DFT results

Hg2GeSiAs4 [Aem2] by PET-OMAD-S (machine-learned potential) -> V/N 24.7 Å³/atom